[r2SCAN meta-GGA] La2Co3IrP4 (P-4m2, tetragonal): net magnetization = 0.00 μB/atom
[r2SCAN+rVV10] La5CoBi2 (Pbam, orthorhombic): net magnetization = 0.00 μB/atom
[r2SCAN+U] Li4CoIrO6 (C2): net magnetization = 0.00 μB/atom
[r2SCAN meta-GGA] Y3Au2In2 (Cmmm, orthorhombic): net magnetization = 0.00 μB/atom
[r2SCAN meta-GGA] Ce2USe3S3 (P-62m): net magnetization = 0.23 μB/atom
[r2SCAN meta-GGA] Sr3Rh2O7 (I4/mmm, tetragonal): net magnetization = 0.18 μB/atom
[r2SCAN+U] BaBiCoO4 (P-1, triclinic): net magnetization = 0.00 μB/atom
[r2SCAN+rVV10] gadolinium(III) telluride (Pnma, orthorhombic): net magnetization = 0.00 μB/atom
[r2SCAN meta-GGA] FePtAl (Cmcm): net magnetization = 0.96 μB/atom
[r2SCAN+U] NaPb2NpBr8 (P2/m): net magnetization = 0.33 μB/atom
[r2SCAN meta-GGA] ZrWAl (R-3m, rhombohedral): net magnetization = 0.09 μB/atom
[r2SCAN meta-GGA] NbVNi2 (P4/mmm, tetragonal): net magnetization = 0.00 μB/atom
[r2SCAN meta-GGA] Ti4CoGa3 (P4/mmm, tetragonal): net magnetization = 0.00 μB/atom
[r2SCAN meta-GGA] CaMg6Zr (P4/mmm, tetragonal): net magnetization = 0.00 μB/atom
[r2SCAN+U] Ca2MgPuO6 (P21/c, monoclinic): net magnetization = 0.20 μB/atom
[r2SCAN+U+rVV10] RbNiAsBr6 (P312, trigonal): net magnetization = 0.22 μB/atom
[r2SCAN meta-GGA] Sc5ZrRh4 (P4/mmm, tetragonal): net magnetization = 0.00 μB/atom
[r2SCAN meta-GGA] Fe5Pd6Cu (Immm, orthorhombic): net magnetization = 1.50 μB/atom
[r2SCAN meta-GGA] AgZnCr4Se8 (F-43m, cubic): net magnetization = 0.80 μB/atom
[r2SCAN meta-GGA] NiRh6Pt (P4/mmm, tetragonal): net magnetization = 0.52 μB/atom
[r2SCAN+U] Sr2Co2O5 (Cm, monoclinic): net magnetization = 0.00 μB/atom
[r2SCAN+U] NaTlNpCl5 (C2/c, monoclinic): net magnetization = 0.50 μB/atom
[r2SCAN+U+rVV10] KAg2MnCl8 (P-1): net magnetization = 0.00 μB/atom
[r2SCAN meta-GGA] NaLiRuO3 (C2/m, monoclinic): net magnetization = 0.00 μB/atom